Simulation summary

Within ωB97M-V//r2SCAN+rVV10, HCOOH on the hydroxylated (001) facet of anatase-phase TiO2 carrying 4.7 terminal OH groups per nm² (coverage 0.78 per nm², intact) (remark: not checked against measurements; the real surface's reconstruction is left out) is found to have an electronic adsorption energy ΔE_ads, exothermic negative of -0.78 eV.
Within rev-vdW-DF2//r2SCAN+rVV10, HfCl4 adsorption on Si(100)-2×1 with a single Br on each atom of every dimer (coverage 0.85 per nm², intact) (remark: not checked against measurements) is found to have an electronic adsorption energy ΔE_ads, exothermic negative of -0.31 eV.